harmonic transition-state theory on optB88-vdW//rev-vdW-DF2 run on formation of Ni(NO)* and cyclo[CCHCHCHCH]* from Ni(cyclo[CCHCHCHCH])(NO)* on the NiAl(100) surface terminated by Al atoms (remark: the same calculation in rev-vdW-DF2 missed its lab check on barriers; a lower path, on which other bonds change too, may exist) finished: log10 of the backward rate constant in site⁻¹ s⁻¹ at 300 °C and unit coverages = 7.6
r2SCAN+rVV10 run on amorphous Al2O3 with 7.2 OH per nm², band of the Al-O stretch of OH bonded to Al (mixed with the motion of the slab's own bonds; bend of OH bonded to Al; the lower in wavenumber of 2 such; one mode per cell) at the reacting site before the step O-H* + HfCl4 → O-HfCl3* + HCl, 1.1 nm² cell (remark: one small patch, and a learned potential made the glass; other bonds also changed, which the equation doesn't show) finished: mean bond length ⟨r⟩ of the stretching bonds = 1.732 Å, axial component of the bond's Cartesian interatomic force constant = 19.5 eV/Å²
LDA on r2SCAN+rVV10 geometries run on free-standing TiO2(110) thin film (rutile, P42/mnm, 6 cation layers), 2×1 cell, bare, 1 La on Ti sites and 1 F on O sites per 38 Å² cell, dopants in the second cation layer (remark: the same calculation in r2SCAN+rVV10 missed its lab check) finished: relative energy of La at this site vs. the film center (negative if more stable here) = -0.647 eV per La
r2SCAN on r2SCAN+rVV10 geometries run on fluorinated monoclinic HfO2(001), with 7.6 bridging F per nm², intact adsorbed Cl2, coverage 0.95 per nm² (remark: one of several forms of this termination; the surface is metastable, as it has a lower form) finished: change in vacuum level on adsorption (after minus before) = -0.18 eV
HSE06-D3(BJ)//r2SCAN+rVV10 run on fluorinated anatase TiO2(101) at an F density of 10.3 per nm², ligand transfer F* + AlCl(CH3)2 → CH3* + AlFCl(CH3), which hands CH3 to a top Ti atom (originally bonded to 4 O and 2 F), periodic surface cell, 1.16 nm² in area (remark: r2SCAN+rVV10 missed its lab check on barriers; a higher saddle may lie on the way; its electronic state is in doubt; the path was followed in a higher electronic state) finished: activation barrier relative to the adsorbed state = 0.46 eV
HSE06 ΔSCF on r2SCAN geometries run on MgO in Fm-3m, B on Mg's site next to Sc on Mg's site, charge +2, atom: Sc with 6 O at 2.05 to 2.17 Å, part of the defect (remark: such values missed their lab check, which had only other elements) finished: Sc 2p XPS chemical shift vs. Sc on the Mg site (q = +1) = 0.03 eV
r2SCAN+rVV10//rev-vdW-DF2 run on reaction CH3OH* → CH3* + OH* on Ru(0001) precovered with 1.3 cod per nm², 1.59 nm² cell, cod: 1,5-cyclooctadiene (remark: the same calculation in rev-vdW-DF2 missed its lab check on clean surfaces' barriers) finished: barrier height from the adsorbed reactant to the transition state = 1.56 eV, reverse activation barrier from the separately adsorbed products = 2.38 eV, apparent activation barrier, referenced to the gas-phase reactant = 0.81 eV
PBEsol ΔSCF on r2SCAN+rVV10 geometries run on NH2-functionalized α-cristobalite SiO2(101) (4.9 groups/nm²), C atom (in C4H10AlO; bonded to 3 H and Al) of the adsorbed product of the step N-H* + AlMe2(OiPr) → N-AlMe(OiPr)* + CH4, adsorbed at an areal density of 0.61/nm² (remark: its lab check passed, but had no case like this; one of several forms of this termination; the surface is metastable, as it has a lower form; the product may have lower forms) finished: C 1s BE (vs. E_vac of the adsorbate-free surface, one-point calibration to experiment) = 287.93 eV
PBEsol run on Hf0.5Zr0.5O2:Ge,Ce (6.25 and 6.25 cat%, respectively) in the monoclinic P21/c phase, stress-free, Hf14Zr14Ge2Ce2O64 SQS supercell, one configuration (remark: not checked against measurements) finished: smallest of the three pseudocubic lattice parameters = 5.126 Å, bpc (apc ≤ bpc ≤ cpc) = 5.151 Å, max(apc, bpc, cpc) = 5.354 Å
HSE06 on r2SCAN geometries run on amorphous indium-zinc oxide (1:1 In:Zn), In atom (bonded to 5 O; to 4 O without the defect; 2.55 Å from the defect) at interstitial H (charge +1; as a hydroxyl; nearest metals In at 2.6 Å, Zn at 2.6 Å, In at 2.6 Å, In at 2.7 Å and In at 3.2 Å) (remark: such values missed their lab check, which had only other elements; a learned potential made the glass) finished: ¹¹⁵In C_Q = 231 MHz
HSE06 run on 2H-molybdenum disulphide in P63/mmc, defect pair of F incorporated on the S sublattice and H in an interstitial position (F_S–H_i), 2H polytype, at the measured lattice, charge -1, Cs symmetry, local vibrational mode: the 3rd highest of 4 finished: harmonic vibrational wavenumber = 875 cm⁻¹
r2SCAN on HSE06 geometries run on hexagonal gallium nitride, defect pair of Be incorporated on the Ga sublattice and Fe incorporated on the Ga sublattice (Be_Ga–Fe_Ga), charge -1, spin 5/2, about C1 symmetry, nucleus: Fe with 4 N at 1.95 to 1.99 Å, part of the defect and with the most spin (remark: transition-metal guests' couplings missed their lab check; the orbital term is left out, and may be large) finished: isotropic component of the ⁵⁷Fe A tensor = -10.5 MHz, anisotropic ⁵⁷Fe hyperfine coupling constant b (A∥ = a + 2b) = 0.07 MHz